| Compound | Space group | System | Theory | Remark | Result |
|---|---|---|---|---|---|
| H$_{3}$O⁺-mediated Ge–O bond hydrolysis in Ge(OGeH$_{3}$)$_{2}$(OH)–OGeH$_{3}$ (GeO$_{2}$ cluster model) in aqueous solution | - | 3 further explicit waters, etchant at 1 mol/L, associative path | LC-ωPBE-D3(BJ)/SMD//B3LYP-D4 | this method missed its lab check; probably too high, as the hydronium must stay beside the bond | Gibbs energy of the reactant complex relative to the separated reactants (25 °C) 20.4 kJ/mol; Gibbs energy of the first transition state relative to the separated reactants (Ge-O forms and H transfer, 25 °C) 46.3 kJ/mol; Gibbs energy of the first intermediate relative to the separated reactants (adduct, 25 °C) 39.5 kJ/mol; Gibbs energy of the second intermediate relative to the separated reactants (adduct, 25 °C) 40.9 kJ/mol; Gibbs energy of the third intermediate relative to the separated reactants (adduct, 25 °C) 56.2 kJ/mol; Gibbs energy of the fourth intermediate relative to the separated reactants (adduct, 25 °C) 50.1 kJ/mol |
| adsorbed NO on Ru(0001) bearing 1.3 preadsorbed 1,5-cyclooctadiene (cod) molecules per nm² | - | 1.59 nm² cell, cod: 1,5-cyclooctadiene | rev-vdW-DF2 | this method missed its lab check on clean surfaces; the clean surface's cell may differ in width | change in adsorption energy from the clean surface (positive if weaker) -0.14 eV |
| 4H-silicon carbide | P6$_{3}$mc, #186 | Cd at the C position (CdC), 4H polytype, hexagonal (h) C site, neutral, 2 unpaired electrons, 1e20 defects/cm³, averaged over directions | PBEsol (partly with r²SCAN force constants) + T-matrix and Boltzmann transport | the same calculation in r2SCAN missed its lab check; leaves out scattering by the defect's spin or reorientation; from a small supercell, whose images affect the defect strongly | lattice thermal conductivity at 300 K (with only the defect's mass change) 153 W/(m K); lattice thermal conductivity at 300 K (with only the defect's force-constant change) 158 W/(m K) |
| gaseous GeMeBr2 | - | name: dibromo(methyl)germanium | binary-encounter-Bethe (BEB) theory on G0W0 levels//ωB97X-D3(BJ) | not checked against measurements | total electron-impact ionization cross section at 10 eV 0.158 Å²; total electron-impact ionization cross section at 12 eV 1.03 Å²; total electron-impact ionization cross section at 15 eV 3.52 Å²; total electron-impact ionization cross section at 20 eV 7.46 Å²; total electron-impact ionization cross section at 30 eV 12.3 Å²; total electron-impact ionization cross section at 50 eV 15.3 Å² |
| vitreous ZnSnO$_{3}$ | - | reaction Zn-O + NH3 → Zn-NH2 + H-O of one molecule with one Zn-O bond, at one 2.1 Å bond picked as typical, with the attacked Zn bonded to 6 O, and the leaving O to 3 Zn and 1 Sn at angles of 89°, 107° and 148° to the bond, in the product | r²SCAN+rVV10 | a learned potential made the glass; other bonds change too | distance from the attacked Zn to the leaving O 3.00 Å; distance from the attacked Zn to the molecule's N 2.03 Å; distance from the molecule's N to the transferred H 2.37 Å; distance from the leaving O to the transferred H 1.03 Å |
| molybdenum phosphide | P-6m2, #187 | vacancy-mediated Ir diffusion, on Mo's site, paired with a vacancy of Mo | optB86b-vdW on r²SCAN geometries | not checked against measurements; a structure wasn't relaxed in its final electronic state; a saddle isn't fully relaxed; an upper bound; activation energies built on it missed their lab check | migration barrier (within the (001) plane) 3.90 eV; upper bound on the migration barrier (in all three dimensions) 5.52 eV; top of the highest hop in which the guest moves (above the lowest guest-vacancy pair) 1.60 eV |
| reaction Al(CH3)3* → Al(CH3)2* + CH3* on Al-terminated RuAl(100) precovered with 1.9 dmbd per nm² | - | 1.61 nm² cell, dmbd: 2,3-dimethylbutadiene | RPBE//rev-vdW-DF2 | - | activation barrier from the adsorbed reactant 1.09 eV; energy of the transition state relative to the gas-phase reactant 1.13 eV |
| titanium trialuminide | I4/mmm, #139 | vacancy-mediated Rh diffusion, starting from Rh on Al's site and a vacancy of Al, whose lowest pair has Rh moved to Ti's site | PBEsol on r²SCAN geometries | not checked against measurements; activation energies built on it missed their lab check | migration barrier (within the (001) plane) 1.38 eV; upper bound on the migration barrier (in all three dimensions) 1.99 eV; top of the highest hop in which the guest moves (above the lowest guest-vacancy pair) 1.38 eV |